Calculated properties

Compound	Space group	Case	Functional	Remark	Result
gaseous MnI(CO)5	-	name: pentacarbonyliodomanganese	ωB97M-V//ωB97X-D3(BJ)	-	change in the cation's energy on relaxing from the neutral's geometry -0.29 eV; change in the anion's energy on relaxing from the neutral's geometry -0.93 eV
amorphous form of InGaZnO4	-	O atom (neighbours Ga at 1.89 Å (which has 4 O), Zn at 1.99 Å (4 O), Zn at 2.12 Å (4 O), In at 2.25 Å (4 O); 5.79 Å from the defect) at an O vacancy holding one H (charge 0; as H on metal; the missing O was bonded to 2 In and 1 Ga; nearest metals Ga at 2.1 Å, Ga at 2.3 Å, In at 2.5 Å, In at 2.7 Å and In at 3.4 Å)	LAK on r2SCAN geometries	not checked against measurements; a learned potential made the glass; it may ionize in a larger cell; this form is never the stable one in HSE06	isotropic ¹⁷O hyperfine coupling -150 MHz; principal ¹⁷O hyperfine value (smallest in size) -139 MHz; principal ¹⁷O hyperfine value (middle in size) -139 MHz; principal ¹⁷O hyperfine value (largest in size) -170 MHz
structurally distorted (100)-oriented cubic TaN with a bare surface	-	O atom (bonded to H and C, and to Ta of the surface) of intact adsorbed iPrOH, adsorbate coverage of 0.65 per nm²	RPBE ΔSCF on r2SCAN+rVV10 geometries	its lab check passed, but had no case like this; the thin slab distorts; the surface is metastable, as it has a lower form; the slab is probably too thin, so it may be 0.4 eV off	core-level O 1s binding energy (from the Fermi level, calibrated to one measured line) 534.30 eV
rutile cell of 8 TiO2 formula units with substitution of 1 Al for Ti and 1 F for O	-	most stable candidate in the search, -2% biaxially strained (001) layer with monoclinic Cm symmetry	r2SCAN+rVV10	not checked against measurements	strain energy relative to the stress-free cell 28.0 meV per formula unit; mean in-plane stress (positive if tensile) -7.7 GPa
fluorinated bixbyite In2O3(111) with 3.4 F/nm²	-	reaction In* + F* + HI(g) → InI* + HF(g) at a top In atom (originally bonded to 3 O and 3 F), cell area 1.78 nm²	rev-vdW-DF2//r2SCAN+rVV10	not checked against measurements	reaction energy of the ligand's uptake -0.60 eV
non-crystalline In-Ga oxide of metal composition In:Ga = 1:2	-	O atom (bonded to 2 In and 2 Ga at 2.03 to 2.12 Å), pristine structure from quench run 2	HSE06 on r2SCAN geometries	such values missed their lab check; a learned potential made the glass	quadrupole coupling C_Q of ¹⁷O -2.47 MHz
bare W(110) substrate	-	ordered monolayer of the phosphonic acid C8H19O3P (R-PO(OH)2 → RPO3* + H2, R = octyl)	rev-vdW-DF2	this kind of calculation missed its lab check	packing density with the lowest energy per molecule (out of 3.54, 4.04 and 4.72) 4.72 molecules/nm²
ferroelectric orthorhombic HfO2	-	point defect v(O), O site with 4 Hf ligands, mean bond length 2.18 Å, net spin moment 1 μB when the charge is +1 and 0 μB when it is 0, metastable geometry at charge +1	r2SCAN meta-GGA	such values missed their lab check	emission width at 0 K (electron capture at charge +1) 0.46 eV; emission width at 0 K (hole capture at charge 0) 0.47 eV
PbTa3S6	#193	r2SCAN-relaxed structure	LAK	-	ballistic conductance per area (across the (0001) plane) 0.0585 ×10¹⁵ S/m²; ballistic conductance per area (across the (10-10) plane) 0.241 ×10¹⁵ S/m²; ballistic conductance per area (across the (11-20) plane) 0.243 ×10¹⁵ S/m²; ballistic conductance per area (across the (10-11) plane) 0.229 ×10¹⁵ S/m²
bare Ru(0001)	-	reaction Ru(PhEt)(Et-chd) → Ru(PhEt)* + Et-chd* (Ru(PhEt)(Et-chd) = (1-ethyl-1,4-cyclohexadiene)(ethylbenzene)ruthenium) at a full inhibitor layer of aniline (bound by aniline → C6H6N* + ½ H2; 1.9 per nm²), 1.57 nm² cell	rev-vdW-DF2//r2SCAN+rVV10	not checked against measurements; an unconfirmed saddle; the inhibitors move aside, over an unknown barrier	transition-state energy (relative to the separated reactants) 1.42 eV; activation barrier (from the adsorbed state) 2.36 eV; shift of the transition-state energy by the inhibitor (inhibited less uninhibited surface, each at its best site) 3.08 eV
SrTiO3	#221	cubic perovskite phase, pure shear stress on the (110) plane in the [1-10] direction	RPBE	the same calculation in r2SCAN missed its lab check; in r2SCAN the structure is unstable, or nearly so, even before it's strained; earlier instabilities weren't tested	ideal shear strength (first peak of the true stress) 17.6 GPa
hydroxylated (101) face of α-cristobalite SiO2 with 4.9 OH nm⁻² present as single silanols	-	band of the bend of CH bonded to two C and Hf (mixed with the C-C stretch of CH bonded to two C and Hf; the highest in wavenumber of 6 such; 2 modes per cell) at the reacting site after the step O-Hf(C5H5)(NMe2)2* → O-HfH(C5H5)(NMe2)* + MeN=CH2 (earlier: HfCp(NMe2)3 binds at O-H and loses NMe2 as HNMe2), simulation cell of 1.6 nm²	rev-vdW-DF2	such values missed their lab check in r2SCAN+rVV10; the product may have lower forms	harmonic wavenumber (intensity-weighted mean) 1423 cm-1
the gas-phase reaction S(OMe)2 → SH(OMe) + HCHO	-	-	ωB97M-V//PBE0-D3(BJ)	not checked against measurements	reaction enthalpy at 298 K 41.5 kJ/mol; Gibbs energy of reaction at 298 K and 1 bar -7 kJ/mol; Gibbs energy of reaction at 500 K and 1 bar -41 kJ/mol; Gibbs energy of reaction at 700 K and 1 bar -75 kJ/mol
anatase TiO2	-	point defect Co(Ti), lowest-energy structure taken separately for each charge	HSE06 hybrid DFT	the supercell may bias an open shell's anisotropy; not checked against measurements	slope of the formation energy with tensile biaxial strain in the (001) plane (charge -2, Fermi level at the valence band top) -174 meV/%; slope of the formation energy with tensile strain under uniaxial stress along [100] (charge -2, Fermi level at the valence band top) -69 meV/%
Al-site P at the [1-10] symmetric tilt Σ3 (111) grain boundary in CsCl-type IrAl	-	most favorable segregation site, 1 solute per 0.62 nm²	r2SCAN meta-GGA	-	shortest P-Ir distance from the solute 2.24 Å; shortest P-Al distance from the solute 2.98 Å; Bader charge of the P solute 0.21 e; Voronoi volume of the P solute 14.9 Å³
diamond cubic Si	Fd-3m	interstitial Mo, neutral	HSE06 hybrid DFT	from a small supercell, whose images affect the defect strongly	on-site force constant of Mo (in any direction) 16.1 eV/Å²
gaseous SiH(NSi2H6)⁺	-	doublet, cation of: (disilylamido)hydridosilicon	ωB97X-D3(BJ)	-	Hirshfeld charge on the central Si atom 0.69 e; Hirshfeld charge on the lone H on the central Si 0.03 e; Hirshfeld charge on the disilylamido ligand 0.28 e; Hirshfeld spin population on the central Si atom 0.75; Hirshfeld spin population on the lone H on the central Si 0.14; Hirshfeld spin population on the disilylamido ligand 0.11
near-interface Ge vacancy in a pseudomorphic Si0.75Ge0.25/Si(001) heterostructure	-	d_int = 4.9 Å in Si0.75Ge0.25 (interface #1), 1NN shell: 1 Ge, 3 Si	TASK	one site in one model; the same calculation in HSE06 missed its lab check	effective correlation energy U (charge +1) 0.02 eV; effective correlation energy U (charge 0) 0.68 eV; effective correlation energy U (charge -1) 0.17 eV
clean alpha-phase Al2O3(0001) substrate after Co(CO)3(NO) adsorption	-	molecularly adsorbed at 0.73 per nm²	r2SCAN+rVV10	a bond of the surface opens	deformation energy of the surface 3.29 eV; deformation energy of the adsorbate 2.36 eV; interaction energy of the deformed adsorbate and surface -6.92 eV; nonlocal dispersion term of the adsorption energy -0.42 eV
a-InGaZnO (In:Ga:Zn = 1:3:2) with one O atom replaced by N	-	nearest neighbors of the original O atom: Ga (1.79 Å), Zn (1.94 Å), Zn (2.10 Å), In (2.41 Å), E_F = E_C, vs. ½N2 and ½O2	HSE06 hybrid DFT	a learned potential made the glass; not checked against measurements, and a related check on crystals missed; one site in one model; includes a lasting rearrangement of the glass	formation energy (charge +1) 5.71 eV
the gas-phase dissociative electron attachment e⁻ + Pt(PF3)2 → Pt(PF3)⁻ + PF3	-	-	PBE0-D3(BJ)//ωB97X-D3(BJ)	not checked against measurements	thermochemical threshold energy at 0 K 0.66 eV
amorphous In-Ga-Zn oxide (In:Ga:Zn = 4:2:3)	-	O atom (bonded to 2 In and 2 Ga; 2.74 Å from the defect) at an O vacancy (charge +2; the missing O was bonded to 1 In, 2 Ga and 1 Zn; nearest metals In at 2.2 Å, Ga at 2.2 Å, Ga at 2.4 Å, Zn at 3.1 Å and Ga at 3.2 Å)	r2SCAN meta-GGA	not checked against measurements; a learned potential made the glass; the structure isn't a minimum in HSE06; without the cell's charged background, about 0.2 eV higher per unit of positive charge; with the core hole its sign may differ	initial-state O 1s binding-energy shift (relative to its element's mean in the defect-free film) 0.80 eV; initial-state O 1s binding-energy shift (relative to the same atom without the defect) 0.24 eV
a 5-layer stack of WS2 in AbA BcB CbC BaB AcA stacking	-	sites lettered from the bottom, anions in capitals	rev-vdW-DF2 with spin-orbit coupling	not checked against measurements	mean electrostatic potential at layer 2's atoms minus layer 1's (from the bottom) -51.9 mV; mean electrostatic potential at layer 3's atoms minus layer 2's (from the bottom) -0.7 mV; mean electrostatic potential at layer 4's atoms minus layer 3's (from the bottom) -60.1 mV; mean electrostatic potential at layer 5's atoms minus layer 4's (from the bottom) -68.5 mV
adsorbate-free Mo(110)	-	C atom (bonded to 3 H and Al, and to Mo of the surface; one of 3 alike) of intact adsorbed AlMe3, adsorbate coverage of 0.89 per nm²	r2SCAN on r2SCAN+rVV10 geometries	at best metastable, as a reacted form is lower	Bader charge of C (ground state) -0.77 e; Bader charge of C (with the core hole, counting its charge) -1.41 e; adsorbate's gain of Bader electrons with the core hole (which overstates the charge transfer) 0.65; range of the initial-state C 1s shifts over the like atoms (highest less lowest) 0.05 eV
CaTiO3 perovskite	-	film with -3% biaxial strain in the (001) plane, Pm symmetry	r2SCAN+rVV10	not checked against measurements	theoretical band gap 3.1 eV
amorphous In-Ga-Zn oxide (In:Ga:Zn = 1:1:4)	-	O atom (neighbours Ga at 1.83 Å (which has 4 O), Zn at 1.92 Å (4 O), In at 2.28 Å (6 O)), defect-free, quenched sample 2, rearranged to a lower form, 1 eV broadening, energy scale calibrated to ZnO's measured peak	r2SCAN with half a core hole	such values missed their lab check; a learned potential made the glass	peak energy of the O K-edge absorption (5th of 5 peaks) 543.3 eV
sublimation Al2(C5H9O2)2(Et)4(s) → Al2(C5H9O2)2(Et)4(g) (C5H9O2 has SMILES [O-]CC1CCCO1)	-	molecular crystal in the P21/c structure, primitive cell of 4 formula units	rev-vdW-DF2	this method missed its lab check on differences between like compounds; this functional's sublimation energies depend on the pseudopotentials	static sublimation energy (no vibrations) 152.4 kJ/mol; sublimation enthalpy at 298 K (estimated as the static energy minus 2RT) 147.5 kJ/mol; energy to separate the crystal into unrelaxed molecules 164.6 kJ/mol; energy change of a free molecule on relaxing from its shape in the crystal -12.1 kJ/mol
reaction Ir(MeCp)(chd)* → Ir(cyclo[C(CH2)CHCHCHCH])(chd)* + H* on Ir(211)	-	chd: 1,3-cyclohexadiene	RPBE//rev-vdW-DF2	this method puts whole depositions too far uphill; a pose with a barely broken bond is lower	reaction energy (each species adsorbed separately) -0.93 eV
Si(ads) on Mo5Si3(110) with Si termination	-	A = 1.01 nm²	rev-vdW-DF2	not checked against measurements	mean formation energy per adsorbate (17.9 per nm², against SiH4(g) and H2(g)) -0.10 eV
wurtzite GaN with Mg on 16.7% of the cation sites and Nb on 8.33% of the cation sites	-	stress-free, one quasi-random Ga36Mg8Nb4N48 cell	r2SCAN+rVV10	not checked against measurements	lattice constant a 3.232 Å; lattice constant c 5.202 Å
near-surface outward diffusion of atomic C in the Al-terminated Al3Ti(110) slab	-	1.4 C/nm², most stable site at 2.15–4.3 Å depth → most stable site at depth ≤ 2.15 Å	rev-vdW-DF2	not checked against measurements; a deeper site is probably more stable; a whole plane shifted sideways, so it may depend on the slab's size	rate prefactor (300 °C) 9.1e+12 s⁻¹
SiH⁺ + Br + 2e⁻ channel in electron ionization of gaseous SiHBr	-	-	CCSD(T)//ωB97X-D3(BJ)	not checked against measurements	thermochemical threshold energy at 0 K 11.61 eV